First-principles data

With TASK, we obtain for H_i near the a-Al2O3/a-SiO2 interface (host a-SiO2, depth from interface 2: 1.5 Å, bonded neighbors: 1 O at q = +1, 1 Al at q = -1) (remark: one site in one model; a metastable level in HSE06; the same calculation in HSE06 missed its lab check) a +1/0 trap level above the valence band edge of amorphous Al2O3 of 5.10 eV.